r²SCAN ΔSCF predicts that an O atom (neighbours Ga at 1.78 Å (which has 4 O), In at 2.04 Å (5 O), In at 2.13 Å (5 O)) in amorphous mixed oxide of indium, gallium and zinc in the atomic proportions 1:3:2 (quenched structure 8, no defects) (remark: not checked against measurements; a learned potential made the glass) has a core-level O 1s binding-energy shift (relative to its element's mean in the defect-free film) of -0.46 eV.

LAK ΔSCF on r²SCAN geometries predicts that an O atom (bonded to 2 Si at 1.61 to 1.65 Å with an angle of 144°; 2.7 Å from the defect's centre; 4.7 Å into the amorphous SiO2 from the electrode's outer plane) at N on O's site (2.1 Å into the amorphous SiO2 from the electrode's outer plane) in a stack of a-HfO₂/a-SiO₂ between TiN(001) electrodes with 1.7 extra O atoms per nm² (remark: atoms' shifts narrowly missed their lab check; one small model of the interface; the stack has a lower, rebuilt form) has a core-level O 1s binding-energy shift (relative to the same atom without the defect) of -0.42 eV.

PBEsol ΔSCF on HSE06 geometries gives an O atom (bonded to 2 Hf at 2.05 to 2.21 Å and 2 Zr at 2.14 to 2.83 Å; 4.9 Å from the defect's centre; 2.8 Å into the amorphous Hf0.5Zr0.5O2 from the interface) at an O vacancy (charge +2; 5.6 Å into the amorphous Hf0.5Zr0.5O2 from the interface) in a stack of a-Hf₀.₅Zr₀.₅O₂/a-SiO₂ stack (remark: atoms' shifts narrowly missed their lab check; one small model of the interface; includes a wider rearrangement of the stack) a core-level O 1s binding-energy shift (relative to the same atom without the defect) of 0.24 eV, an initial-state part of the O 1s shift (relative to the same atom without the defect) of 0.32 eV and a final-state (screening) part of the O 1s shift (relative to the same atom without the defect) of -0.08 eV.

PBEsol ΔSCF on HSE06 geometries predicts that an O atom (bonded to 3 Hf at 2.03 to 2.27 Å; 4.6 Å from the defect's centre; 3.3 Å into the amorphous HfO2 from the interface) at an O vacancy with added H (charge +1; 1.7 Å into the amorphous HfO2 from the interface) in a stack of HfO2 on Si(001) (remark: atoms' shifts narrowly missed their lab check; one small model of the interface; atoms move off their sites; the passivant doesn't stay bonded at the defect) has a core-level O 1s binding-energy shift (relative to the same atom without the defect) of 0.32 eV, an initial-state part of the O 1s shift (relative to the same atom without the defect) of 0.34 eV and a final-state (screening) part of the O 1s shift (relative to the same atom without the defect) of -0.02 eV.

r²SCAN ΔSCF on HSE06 geometries gives an O atom (bonded to 1 Zn at 1.98 Å and 2 Hf at 1.98 to 2.08 Å; 2.8 Å from the defect's centre; 1.0 Å into the amorphous HfO2 from the interface) at an O vacancy with added 2 F (charge 0; 1.4 Å into the amorphous InGa3Zn2O8 from the interface) in a stack of amorphous HfO2 on amorphous InGa3Zn2O8 (remark: atoms' shifts narrowly missed their lab check; one small model of the interface; includes a wider rearrangement of the stack) a core-level O 1s binding-energy shift (relative to the mean line inside the amorphous HfO2 without the defect) of 0.00 eV.

r²SCAN ΔSCF gives B on Si's site next to Ti on Hf's site in HfSiO4 [I41/amd] (charge -1, atom: O with 1 B at 1.52 Å, 1 Ti at 2.00 Å and 1 Hf at 2.15 Å, 1.5 Å from the defect) (remark: such values missed their lab check) a core-level O 1s binding-energy shift (relative to the perfect crystal) of -0.85 eV, an initial-state part of the O 1s shift (relative to the perfect crystal) of -0.28 eV and a final-state (screening) part of the O 1s shift (relative to the perfect crystal) of -0.57 eV.

HSE06 ΔSCF gives an O atom (bonded to 2 Si at 1.63 to 1.65 Å with an angle of 137°; 2.5 Å from the defect's centre; at the Si0.75Ge0.25/SiO2 interface at the channel's lower face) at interstitial H (charge -1; 1.3 Å into the amorphous SiO2 from the Si0.75Ge0.25/SiO2 interface at the channel's lower face) in a stack of HfO2/SiO2 on Si0.75Ge0.25(001) strained to Si (remark: atoms' shifts narrowly missed their lab check; one small model of the interface; the alloy is an ordered stand-in) a core-level O 1s binding-energy shift (relative to the same atom without the defect) of -0.45 eV.

PBEsol ΔSCF on r²SCAN geometries gives Li incorporated on the Ga sublattice next to Li incorporated on the Ga sublattice (LiGa–LiGa) in beta-Ga₂O₃ [C2/m, monoclinic] (charge 0, on the Ga site with 4 O at 1.84 to 1.87 Å, atom: O with 1 Li at 1.85 Å and 2 Ga at 1.87 Å, 1.8 Å from the defect) (remark: such values missed their lab check) a core-level O 1s binding-energy shift (relative to the same site in the perfect crystal) of -1.22 eV and a core-level O 1s binding-energy shift (relative to the mean over O's sites in the perfect crystal) of -1.44 eV.

HSE06 ΔSCF predicts that an O atom (bonded to 2 Si at 1.60 Å with an angle of 156°; 2.9 Å from the defect's centre; 4.6 Å into the amorphous SiO2 from the other interface) at an O dangling bond (backed by one Si) with F in place of the O (charge 0; 5.4 Å into the amorphous SiO2 from the interface) in a stack of SiO₂ on (001) silicon (model 3) (remark: atoms' shifts narrowly missed their lab check; one small model of the interface) has a core-level O 1s binding-energy shift (relative to the same atom without the defect) of -0.37 eV.

r²SCAN ΔSCF gives C on N's site next to O on N's site in h-BN [P63/mmc] (at the measured lattice, charge 0, atom: O with 3 B at 1.45 to 1.54 Å, part of the defect) (remark: such values missed their lab check) a core-level O 1s binding-energy shift (relative to O on N's site at charge +1) of -1.43 eV, an initial-state part of the O 1s shift (relative to O on N's site at charge +1) of -1.38 eV and a final-state (screening) part of the O 1s shift (relative to O on N's site at charge +1) of -0.05 eV.

r²SCAN ΔSCF on HSE06 geometries predicts that an O atom (bonded to 2 Si at 1.61 to 1.65 Å with an angle of 135°; 2.6 Å from the defect's centre; 0.6 Å into the Si from the Si/SiO2 interface at the channel's upper face) at interstitial O (charge 0; 1.4 Å into the amorphous SiO2 from the Si/SiO2 interface at the channel's upper face) in a stack of HfO₂ on Si(001) with an interfacial SiO₂ layer (remark: atoms' shifts narrowly missed their lab check; one small model of the interface; atoms move off their sites; includes this model's interface dipole) has a core-level O 1s binding-energy shift (relative to the mean line inside the amorphous SiO2 on the channel's upper face without the defect) of -1.06 eV.

PBEsol ΔSCF on HSE06 geometries gives an O atom (bonded to 3 Al at 1.76 to 1.83 Å; 2.9 Å from the defect's centre; 3.3 Å into the amorphous Al2O3 from the interface) at an O vacancy with added H (charge +3; 1.6 Å into the amorphous Al2O3 from the interface) in a stack of amorphous Al₂O₃ on (2̄01) β-Ga₂O₃ (remark: atoms' shifts narrowly missed their lab check; one small model of the interface; the glass has partly ordered; includes a wider rearrangement of the stack; atoms move off their sites; the passivant doesn't stay bonded at the defect) a core-level O 1s binding-energy shift (relative to the same atom without the defect) of 1.14 eV, an initial-state part of the O 1s shift (relative to the same atom without the defect) of 0.85 eV and a final-state (screening) part of the O 1s shift (relative to the same atom without the defect) of 0.29 eV.